Calculated properties

Crystal	Symmetry	Theory	Calculated Eg [eV]
ordered Mg0.8Cd0.2Se	R3m	GGA-PBEsol	1.62